Computed values

bare Pt(111), full inhibitor layer of butylphosphonic acid (bound by BuPO3H2 → PC4H10O3* + ½ H2), 1.67 nm² cell, 4.8 molecules per nm² / r²SCAN+rVV10 (remark: the full layer is bonded otherwise than a lone molecule) / mean C–Pt bond distance between adsorbate and surface: 2.07 angstrom / mean Bader charge of the largest adsorbed fragment of a molecule: -0.02 e / dipole moment change per cell with respect to the uninhibited surface (positive end outward = positive): -0.55 e Å